formula  symmetry  case  method  remark  result
Zr₂Hf₃O₄N  R3m  -  DFT-PBEsol  -  volume per atom 11.6 Å^3/atom
Fe₃InO₆  R3  -  PET-OMat-S (machine-learned potential)  without LO-TO splitting  maximum zone-center phonon frequency (no LO-TO splitting) 614 cm-1
TaHfCSi  R3m  fixed HfWCSi cell  revTPSS  -  N(E) within ~0.2 eV of E_F 0.700 states/eV per atom; average v_F 3.610 10⁵ m/s
Ti₅SiN₈  F4̄3m  +2% isotropic strain within the (001) plane  mBJ  -  average electron effective mass 0.45 m0
Zn₃Mn  Pm3̄m  -  DFT (LDA)  not the ground state  calculated bandgap 0.00 eV
Cd2Co3Ni3C2  P-4m2  -  DFT-PBEsol  -  N(E) within ~0.2 eV of E_F 0.727 states/eV per atom
HfBaS₃  I4/mcm  -  DFT-PBEsol  without LO-TO splitting  maximum zone-center phonon frequency (no LO-TO splitting) 441 cm-1
Mg4SnN4  P-43m  -  DFT-PBEsol  doubtful  static k value 12.4